Calculated properties

PBE run on PtPdSi2 in Pmn21 finished: mean density of states in a window of roughly ±0.2 eV centred on E_F = 0.228 states/eV per atom